Calculated properties

Q: What does r²SCAN give for tetragonal CaSiP2 (I-42d, tetragonal)?
A: The average electron effective mass is 0.64 m₀.

Task: estimate the r2SCAN+U result for trigonal NiTlNaF6 (P-31c, trigonal).
Answer: E_f -2.33 eV atom⁻¹

Task: estimate the r²SCAN result for monoclinic Al7Ag4 (C2/m, monoclinic).
Answer: average Bader charge of Ag -0.69 e and average Bader charge of Al 0.40 e

Q: What does r²SCAN give for orthorhombic CoW3B3 (Cmcm, orthorhombic)?
A: The single-crystal elastic constant C11 is 591 GPa, the single-crystal elastic constant C12 is 248 GPa, the single-crystal elastic constant C13 is 244 GPa, the single-crystal elastic constant C22 is 640 GPa, the single-crystal elastic constant C23 is 192 GPa and the single-crystal elastic constant C33 is 650 GPa.

Q: What does r²SCAN give for Rb3AsO4 (Pnma)?
A: The average Bader charge of Rb is 0.86 e, the average Bader charge of As is 2.73 e and the average Bader charge of O is -1.33 e.

Task: estimate the r²SCAN result for La3Pt2Ga4 (C2/m).
Answer: bandwidth of hyperbolic dispersion 0.00 eV and average imaginary part of the interband relative permittivity (800–2500 nm) 39

Task: estimate the r²SCAN result for rhombohedral Sn2Au2Mg2Sr (R-3m, rhombohedral).
Answer: average volume per atom 23.9 Å3/atom

Task: estimate the r2SCAN + spin-orbit coupling result for monoclinic Hf2Li6O7 (C2/c, monoclinic).
Answer: r²SCAN bandgap including SOC 4.81 eV

Q: What does r²SCAN give for orthorhombic Ga2InAuBa (Imm2, orthorhombic)?
A: The plasma frequency is 5.23 eV, the √⟨v_F²⟩ is 8.02 ×10⁵ m/s, the product of electrical resistivity ρ and carrier mean free path λ is 14.9 ×10⁻¹⁶ Ω m², the minimum plasma frequency is 4.54 eV, the largest intraband plasma frequency is 5.55 eV and the ρ × λ (best axis) is 12.7 ×10⁻¹⁶ Ω m².

Task: estimate the r²SCAN result for orthorhombic Al2Cu5Pd (Pbam, orthorhombic).
Answer: plasma frequency 6.92 eV, √⟨v_F²⟩ 8.33 ×10⁵ m/s, product of electrical resistivity ρ and carrier mean free path λ 9.00 ×10⁻¹⁶ Ω m², minimum plasma frequency 6.58 eV, largest intraband plasma frequency 7.18 eV and ρ × λ (best axis) 8.58 ×10⁻¹⁶ Ω m²

Q: What does r²SCAN give for monoclinic Al3Pd4Mg2 (C2/m, monoclinic)?
A: The maximum ρλ over the transport axes is 12.8 ×10⁻¹⁶ Ω m².

Task: estimate the r²SCAN result for tetragonal Al4RhRu3 (I4/mmm, tetragonal).
Answer: L* 64, CIELAB a* (+ red, − green) 3, b* -8 and CIELAB chroma C* 8

Q: What does r²SCAN give for hexagonal Al3Ga2NiHf3 (P-62m, hexagonal)?
A: The hafnium 5d density of states at the Fermi energy per eV per hafnium atom is 1.11, the nickel 3d density of states at the Fermi energy per eV per nickel atom is 0.65, the gallium 4s density of states at the Fermi energy per eV per gallium atom is 0.018, the gallium 4p density of states at the Fermi energy per eV per gallium atom is 0.23 and the aluminum 3p density of states at the Fermi energy per eV per aluminum atom is 0.22.

Q: What does r²SCAN give for LiAlSi4O10 (P2/c)?
A: The average Bader charge of Li is 0.90 e, the average Bader charge of Al is 2.59 e, the average Bader charge of Si is 3.37 e and the average Bader charge of O is -1.69 e.

Q: What does r2SCAN shifted to the HSE06 gap give for PbNiZr half-Heusler?
A: The optical absorption coefficient for vertical transitions at a wavelength of 589 nm is 46 per μm and the ideal PCE at 0.5 μm absorber thickness (direct transitions only) is 5.1 %.

Q: What does r²SCAN give for monoclinic RhMg4Ge (C2/c, monoclinic)?
A: The volume-specific absorption cross-section σ_abs/V of a small sphere in H₂O (400–700 nm) is 16 μm²/μm³ and the volume-specific absorption cross-section σ_abs/V of a small sphere in H₂O (700–1350 nm) is 5.0 μm²/μm³.

Q: What does HSE give for monoclinic VTi2Na3Te6 (C2/m, monoclinic)?
A: The theoretical bandgap is 0.43 eV.

Task: estimate the r²SCAN result for rhombohedral Pd3Mg4As (R-3m, rhombohedral).
Answer: single-crystal elastic constant C11 142 GPa, single-crystal elastic constant C12 75.9 GPa, single-crystal elastic constant C13 57.2 GPa, single-crystal elastic constant C33 110 GPa, single-crystal elastic constant C44 23.1 GPa and single-crystal elastic constant C14 -23.3 GPa

Task: estimate the r²SCAN result for trigonal Ga2Ni2Si (P-3m1, trigonal).
Answer: Ga quadrupolar coupling magnitude 21.0 MHz, highest Ga NQR frequency 10.5 MHz, principal component of the electric field gradient at the silicon site 5.62 ×10²¹ V/m² and Si-site field-gradient asymmetry parameter 0.00

Q: What does r²SCAN give for rhombohedral FeTa3Zr2 (R-3m, rhombohedral)?
A: The plasma frequency is 2.79 eV, the √⟨v_F²⟩ is 2.75 ×10⁵ m/s, the product of electrical resistivity ρ and carrier mean free path λ is 19.1 ×10⁻¹⁶ Ω m², the minimum plasma frequency is 2.33 eV, the largest intraband plasma frequency is 3.00 eV and the ρ × λ (best axis) is 17.1 ×10⁻¹⁶ Ω m².

Q: What does r²SCAN give for orthorhombic InScSr2S5 (Cmc21, orthorhombic)?
A: The single-crystal elastic constant C11 is 112 GPa, the single-crystal elastic constant C12 is 23.7 GPa, the single-crystal elastic constant C13 is 28.7 GPa, the single-crystal elastic constant C22 is 64.2 GPa, the single-crystal elastic constant C23 is 34.5 GPa and the single-crystal elastic constant C33 is 69.0 GPa.

Q: What does r²SCAN give for tetragonal MgSrBa2 (P4/mmm, tetragonal)?
A: The imaginary part of the interband dielectric function at 3 eV is 4.8 and the imaginary part of the interband dielectric function at 5 eV is 1.7.

Q: What does r2SCAN+rVV10 give for CsK2At3 (P-3m1)?
A: The principal component of the electric field gradient at the cesium site is -3.25 ×10²¹ V/m², the Cs-site field-gradient asymmetry parameter is 0.00, the Cs quadrupolar coupling magnitude is 0.269 MHz, the highest Cs NQR frequency is 0.058 MHz, the principal component of the electric field gradient at the potassium site is 0.22 ×10²¹ V/m² and the K-site field-gradient asymmetry parameter is 0.00.

Q: What does r²SCAN give for cubic AlAgCuZr (F-43m, cubic)?
A: The unscreened Drude ħω_p is 5.24 eV, the energy of the lowest-lying plasmon is 14.25 eV, the onset of interband transitions is 0.50 eV, the plasmonic quality factor −ε_1/ε_2 at 633 nm is 0.03, the solar absorptance α_s (opaque) is 49 % and the visible light transmittance of a 10 nm film is 35 %.